Computed values

At the r²SCAN level, Y2BeS4 (space group Pnma) shows a formation energy of -2.03 eV per atom.
According to r²SCAN, Ir₈KNaSi₈Sr₃ (space group I4mm) has a formation energy of -0.83 eV per atom.
According to HSE, ZnSiN2 (space group P-42c) has a formation energy of -0.81 eV per atom.
At the r²SCAN level, H₁₆Ru₃Sr₅ (space group R3m) shows a formation energy of -0.62 eV per atom.
According to rev-vdW-DF2, Ba₄O₃ (space group R-3m) has a formation energy of -2.30 eV per atom.
At the r²SCAN level, BaC₂Re₂ (space group I4/mmm) shows a formation energy of 0.24 eV per atom.
According to HSE, SrCa3GeSi (space group R-3m) has a formation energy of -0.54 eV per atom.
According to r²SCAN, BiCo₂SnTiV (space group P-4m2) has a formation energy of -0.16 eV per atom.
According to r2SCAN+rVV10, CsGe₂PdRb (space group P-1) has a formation energy of -0.24 eV per atom.
At the r²SCAN level, AsNa₂NbO₆ (space group Ima2) shows a formation energy of -2.09 eV per atom.
According to r²SCAN, AlCs₂GaO₈Ti₂ (space group P2₁) has a formation energy of -2.85 eV per atom.
According to r²SCAN, CsO₆Ra₃Ta (space group R-3c) has a formation energy of -2.75 eV per atom.
According to r²SCAN, Bi₃O₁₁Rh₃ (space group Pn-3) has a formation energy of -1.11 eV per atom.
At the r²SCAN level, ordered Sc₀.₂₅Ga₀.₇₅N (space group Pmn2₁) shows a formation energy of -0.92 eV per atom.
According to r²SCAN, Ba₈IrO₆₄Se₈V₁₅ (space group Pm) has a formation energy of -2.24 eV per atom.
According to r2SCAN+rVV10, zinc cyanamide (space group I-42d) has a formation energy of -0.17 eV per atom.
According to r²SCAN, NPtTi₃ (space group Pm-3m) has a formation energy of -1.34 eV per atom.
According to r²SCAN, Ca3SnGe2(BO3)6 (space group P-1) has a formation energy of -2.60 eV per atom.
When CaO (Fm-3m) is measured, the formation enthalpy is -151.9 kcal/mol (cubic). At the r²SCAN level, rock-salt CaO (space group Fm-3m) shows a formation energy of -3.23 eV per atom.
At the r²SCAN level, CaCuGa (space group Pnma) shows a formation energy of -0.38 eV per atom.
At the r2SCAN+rVV10 level, Ag₄S₅W (space group I-4) shows a formation energy of -0.23 eV per atom.
At the r2SCAN+rVV10 level, Na₃C₆(BH₄) (space group P-3m1) (spin polarisation off) shows a formation energy of -0.16 eV per atom.
According to HSE06+D3, boron monoselenide (space group C2/m) has a formation energy of -0.25 eV per atom.
At the r2SCAN+rVV10 level, ScGaO3 (space group Pnma) shows a formation energy of -3.02 eV per atom.